DFT results

Zr2S2SeTe (space group Cm)
functional: rev-vdW-DF2
ΔE_f: -1.41 eV atom⁻¹

AlInPBr (space group No. 6), 2/2 SL
functional: revTPSS
electron effective mass: 0.34 mₑ

MoSTe, sheet, two layers, turned 180°, Te over S
functional: DFT-LDA
binding energy per unit area between the two layers: 0.106 J m⁻²

MoSe2, sheet, two layers, parallel, Se over a hollow
functional: rev-vdW-DF2
remark: doubtful
electron affinity χ: 4.14 eV

NbN (space group No. 109)
functional: GGA-PBE
unit cell dimension a: 2.910 Å
c lattice constant: 10.33 Å
density ρ: 8.116 g/cm³
mean nearest-neighbour (NN) spacing: 2.224 Å
average nearest-neighbor distance around Nb (CN = 6): 2.239 Å
observed: NbN (δ, cubic, B1 (rock-salt), Fm-3m): density 8.47 g/cm³ (calculated from X-ray lattice constants)

PdRuNi2Ge2Si2 (space group No. 6), 1/1 SL
functional: GGA-PBE
density ρ: 7.811 g/cm³
mean nearest-neighbour (NN) spacing: 2.374 Å
unit cell dimension a: 5.650 Å
lattice constant b: 3.172 Å
c lattice constant: 6.244 Å
conventional-cell β: 90.30 deg

Ni2GeAl (space group No. 123)
functional: r²SCAN
remark: doubtful: it includes the strain energy of another functional's geometry
ΔE_f: -0.33 eV atom⁻¹

BaAsP (space group No. 191), 2/2 SL
functional: GGA-PBE
average volume per atom: 27.1 A^3/atom

CoNiCu2 (space group P4mm)
functional: SCAN
magnetic moment: 0.61 μB/atom

InGaSe2, sheet, two layers, parallel, Se over Se
functional: DFT-LDA
calculated smallest direct gap: 1.369 eV

PbSb2Te4, 2D form, bilayer, 180° twist, Te on top of Sb
functional: rev-vdW-DF2
remark: doubtful
electron affinity χ: 4.55 eV

HfZrTiSnO8 (space group No. 3), 1/1 SL
functional: SevenNet-l3i5+D3(BJ) (machine-learned potential)
K_0: 174 GPa

ScGaInN3 (space group Pc), 2 + 2 superlattice
functional: AM05
remark: doubtful
hole effective mass (harmonic mean over directions): 0.546 mₑ

Pb2Si2CGe3 (space group No. 25)
functional: DFT-LDA
near-Fermi-level density of states (DOS, window half-width ≈ 0.4 eV): 0.307 states/eV per atom

ordered CsI0.5Br0.5 (space group No. 51), 4/4 SL
functional: PET-OMat-S (machine-learned potential)
ΔE_f: -1.75 eV atom⁻¹

Pd2NiPtGe4 (space group No. 6), 2/2 SL
functional: MACE-MPA-0 (machine-learned potential)
ΔE_f: -0.42 eV atom⁻¹

MnBi2Te4, 2D form, bilayer, parallel stacking, Te over Te
functional: PBE+rVV10L+U
magnetic moment: 0.71 μB/atom

AlInMnNi (space group No. 123), 2/2 SL
functional: GGA-PBE
average volume per atom: 14.6 A^3/atom

BiSbSTe2, 2D form, bilayer, parallel stacking, Te over Te
functional: PBE+D3(BJ)
remark: doubtful
VBM depth below vacuum: 4.95 eV

LiMg (space group P-3m1), 4 + 4 superlattice
functional: DFT-LDA
calculated bandgap energy: 0.00 eV

Ca4P2O (space group I4/mmm)
functional: revPBE
hole effective mass (harmonic mean over directions): 0.547 mₑ

CuAgIn5Sn (space group No. 99), 2/2 SL
functional: PET-MAD-S 1.6 (machine-learned potential)
average volume per atom: 22.5 A^3/atom

Sc2SeTe2, sheet, two layers, parallel, Te over Se
functional: PET-MAD-S 1.6+D3(BJ) (machine-learned potential)
binding energy per unit area between the two layers: 0.220 J m⁻²

ordered GaTe0.5Se0.5, 2D form, parallel bilayer, Se-on-Te stacking
functional: PBE+D3(BJ)
unit cell dimension a: 3.929 Å
mean nearest-neighbour (NN) spacing: 2.518 Å
distance between the outermost atomic planes: 13.76 Å
center-to-center interlayer distance: 8.836 Å